Simulation summary

LaBO2F2 (space group C2) by r2SCAN+rVV10 -> formation enthalpy -3.66 eV per atom
RbLiSiN2 (space group Cccm) by HSE06 -> total magnetic moment per atom 0.00 μ_B/atom
RbCr2F6 (space group Fd-3m) by GGA-PBE -> total magnetic moment per atom 0.78 μ_B/atom
Ca3(PO4)2 (space group R-3m) by r2SCANh -> formation enthalpy -3.15 eV per atom; vs observed: Ca3(PO4)2 (beta, R3c): formation enthalpy = -4120.8 kJ/mol (298.15 K)